Computed values

Task: estimate the DFT (r2SCAN) result for monoclinic Nb$_{2}$Se$_{3}$ [No. 12].
Answer: elastic constant (C44) 60.7 GPa, elastic constant (C55) 40.1 GPa, elastic constant (C66) 51.1 GPa, elastic constant (C15) -14.9 GPa, elastic constant (C25) -25.7 GPa and elastic constant (C35) -30.3 GPa

Q: What does DFT (r2SCAN) give for monoclinic Sc$_{3}$RuSi$_{3}$ [No. 12]?
A: The elastic constant (C44) is 86.2 GPa, the elastic constant (C55) is 67.4 GPa, the elastic constant (C66) is 86.1 GPa, the elastic constant (C15) is -4.3 GPa, the elastic constant (C25) is 1.9 GPa and the elastic constant (C35) is 11.3 GPa.

Task: estimate the DFT (r2SCAN) result for orthorhombic ThSn$_{2}$ [No. 63].
Answer: elastic constant (C44) 50.6 GPa, elastic constant (C55) 73.6 GPa and elastic constant (C66) 48.3 GPa

Task: estimate the DFT (r2SCAN) result for cubic AgInCr$_{4}$Se$_{8}$ [No. 216].
Answer: elastic constant (C11) 97.3 GPa, elastic constant (C12) 59.5 GPa and elastic constant (C44) 35.9 GPa

Task: estimate the DFT (r2SCAN) result for monoclinic Y$_{3}$RhSn$_{3}$ [No. 12].
Answer: elastic constant (C44) 52.1 GPa, elastic constant (C55) 32.4 GPa, elastic constant (C66) 36.6 GPa, elastic constant (C15) -0.2 GPa, elastic constant (C25) 2.7 GPa and elastic constant (C35) 3.9 GPa

Task: estimate the r2SCAN+U result for triclinic Co$_{2}$B$_{2}$O$_{5}$ (cobalt pyroborate) [No. 2].
Answer: elastic constant (C24) 5.4 GPa, elastic constant (C25) 5.1 GPa, elastic constant (C26) -42.2 GPa, elastic constant (C34) 20.5 GPa, elastic constant (C35) 28.7 GPa and elastic constant (C36) 3.2 GPa

Q: What does DFT (r2SCAN) give for tetragonal Ni$_{2}$RhZn$_{4}$ [No. 139]?
A: The elastic constant (C11) is 202 GPa, the elastic constant (C12) is 120 GPa, the elastic constant (C13) is 133 GPa, the elastic constant (C33) is 159 GPa, the elastic constant (C44) is 97.8 GPa and the elastic constant (C66) is 87.5 GPa.

Task: estimate the DFT (r2SCAN) result for trigonal Co$_{7}$Se$_{8}$ [No. 152].
Answer: elastic constant (C11) 150 GPa, elastic constant (C12) 63.9 GPa, elastic constant (C13) 59.7 GPa, elastic constant (C33) 136 GPa, elastic constant (C44) 38.4 GPa and elastic constant (C14) -4.6 GPa

Task: estimate the DFT (r2SCAN) result for tetragonal ordered Hf$_{0.5}$Ti$_{0.5}$C [No. 123].
Answer: elastic constant (C11) 500 GPa, elastic constant (C12) 127 GPa, elastic constant (C13) 112 GPa, elastic constant (C33) 526 GPa, elastic constant (C44) 183 GPa and elastic constant (C66) 195 GPa

Task: estimate the r2SCAN+U result for triclinic Cu$_{3}$Cr$_{2}$O$_{8}$ [No. 2].
Answer: elastic constant (C24) 7.0 GPa, elastic constant (C25) 0.8 GPa, elastic constant (C26) -0.9 GPa, elastic constant (C34) 19.0 GPa, elastic constant (C35) 18.0 GPa and elastic constant (C36) -0.3 GPa

Task: estimate the DFT (r2SCAN) result for Ba3Sr [Cmcm].
Answer: elastic constant (C44) 3.0 GPa, elastic constant (C55) 9.8 GPa and elastic constant (C66) 10.0 GPa

Task: estimate the DFT (r2SCAN) result for tetragonal ordered Ta$_{0.5}$Nb$_{0.5}$SiP [No. 99].
Answer: elastic constant (C11) 335 GPa, elastic constant (C12) 94.9 GPa, elastic constant (C13) 86.4 GPa, elastic constant (C33) 420 GPa, elastic constant (C44) 66.5 GPa and elastic constant (C66) 157 GPa